Simulation summary

Formula & Symmetry & Functional & Remark & Energy of mixing from LiSr4Ta3O12 and LiSr4Nb3O12 in the Im-3m structure [meV/atom] \\
\hline
tetragonal LiSr$_4$Ta$_2$NbO$_{12}$ & I4/mmm, #139 & mBEEF & doubtful: the cell and its end members may not have kept one structure & -0.373 \\